Calculated properties

Task: estimate the PBEsol (partly with r²SCAN force constants) + T-matrix and Boltzmann transport result for the Al_C defect in 3C-carborundum (F-43m, cubic) (charge state +1, 2 unpaired electrons, free-carrier scattering neglected, defect concentration 1 × 10²⁰ cm⁻³) (remark: the same calculation in r2SCAN missed its lab check on dopants that give free carriers; the defect's scattering is probably a little low; leaves out scattering by the defect's spin or reorientation; may not be converged in the phonon mesh; rough, as its electronic state depends on the k-points; sensitive to a small gap between the defect's levels).
Answer: lattice thermal conductivity at 300 K (free paths limited by boundaries to 20 nm) 25.3 W/(m K), lattice thermal conductivity at 300 K (free paths limited by boundaries to 100 nm) 48.6 W/(m K) and lattice thermal conductivity at 300 K (free paths limited by boundaries to 1000 nm) 76.2 W/(m K)